4H-silicon carbide in P63mc, Al-on-Si substitution adjacent to a B-on-Si substitution (Al_Si–B_Si), 4H polytype, charge -1, spin 1/2, on the hexagonal site of Si and the quasi-cubic site of Si, about Cs symmetry, nucleus: Si with 4 C at 1.85 to 1.90 Å, 1.86 Å from the atom with the most spin, mean of 2 alike / DD-PBE0 on HSE06 geometries (remark: the isotropic part lacks core polarization) / isotropic HFCC of ²⁹Si 25.4 MHz / silicon-29 dipolar hyperfine coupling constant (A∥ − A_iso)/2 0.52 MHz
Si (silicon), substitutional In adjacent to interstitial Cr (In_Si–Cr_i), charge 0, spin 5/2, about C3v symmetry, nucleus: Si with 4 Si at 2.32 to 2.36 Å, 4.82 Å from the atom with the most spin, mean of 3 alike / r²SCAN on HSE06 geometries (remark: the isotropic part lacks core polarization) / isotropic HFCC of ²⁹Si -6.68 MHz / silicon-29 dipolar hyperfine coupling constant (A∥ − A_iso)/2 -0.39 MHz